Task: estimate the r²SCAN result for V at an Ir site in a-Ir<sub>45</sub>Ta<sub>55</sub> (unweighted average over sites) (remark: not checked against measurements; a learned potential made the glass; only 2 sites gave a value; sites were chosen for an easy hop of the host's atom).
Answer: dopant–vacancy pair binding energy, adjacent Ir vacancy, positive if attractive -0.34 eV